formula & space group & case & method & remark & result & expt. \\
\hline
Ca2Ag & - & (10-10) film, about 7 Å thick, with La for the outermost Ca & optB86b-vdW & - & electronic density of states near the Fermi level (within about 0.2 eV) 1.331 states/eV per atom & - \\
HgTi & P4/mmm & (110) face, film thickness 12.7 Å & MVS & - & electronic density of states near the Fermi level (within about 0.2 eV) 0.737 states/eV per atom; electron spin polarization in an energy window around E_F 15.02 %; maximum spin magnetic moment on a single atom 1.220 μ_B & - \\
DyPd2Sn & Fm-3m & - & MS-B86bl & - & electronic density of states near the Fermi level (within about 0.2 eV) 2.155 states/eV per atom; mean carrier speed at the Fermi energy 1.305 10⁵ m/s; electron spin polarization in an energy window around E_F -77.96 %; maximum spin magnetic moment on a single atom 4.651 μ_B & ordered moment = 6.7 μB (L2_1 (Heusler), for Dy) \\
AgCu₂ & P3̄m1 & (112̄0) face, film thickness 4.0 Å & hybrid DFT (HSE06) & - & electronic density of states near the Fermi level (within about 0.2 eV) 0.250 states/eV per atom & - \\
MoNbPd₄ & Pmmm & (110) face, film thickness 4.5 Å & DFT (r2SCAN) & - & electronic density of states near the Fermi level (within about 0.2 eV) 0.780 states/eV per atom & - \\
Mo₂TaW & P4/mmm & (110) face, film thickness 4.5 Å & r2SCAN+SOC & - & electronic density of states near the Fermi level (within about 0.2 eV) 1.094 states/eV per atom & - \\
Ag₂In & Cmcm & (001) face, film thickness 7.2 Å & DFT (PBEsol) & doubtful & electronic density of states near the Fermi level (within about 0.2 eV) 0.482 states/eV per atom & - \\
Co₄Ir₃Rh & R3m & (112̄0) face, film thickness 5.3 Å & DFT (PBEsol) & - & electronic density of states near the Fermi level (within about 0.2 eV) 1.415 states/eV per atom; electron spin polarization in an energy window around E_F -19.75 %; maximum spin magnetic moment on a single atom 1.897 μ_B & - \\
Ga₃InN₂Sb₂ & R3m & - & hybrid DFT (HSE06) & - & electronic density of states near the Fermi level (within about 0.2 eV) 0.172 states/eV per atom & - \\
MoNb₆Ru & I4/mmm & (100) face, film thickness 4.5 Å & DFT (r2SCAN) & - & electronic density of states near the Fermi level (within about 0.2 eV) 1.135 states/eV per atom & - \\
CoFe₂Pt₃ & - & slab model of the (010) surface, thickness ≈ 11 Å, indexed as {110} in the underlying tetragonal cell, Cu substituted for the outermost Fe & DFT (r2SCAN) & - & electronic density of states near the Fermi level (within about 0.2 eV) 0.588 states/eV per atom; electron spin polarization in an energy window around E_F -48.19 %; maximum spin magnetic moment on a single atom 3.424 μ_B & - \\
AuTa₃ & P4/mmm & (110) face, film thickness 7.1 Å & hybrid DFT (HSE06) & - & electronic density of states near the Fermi level (within about 0.2 eV) 0.636 states/eV per atom & - \\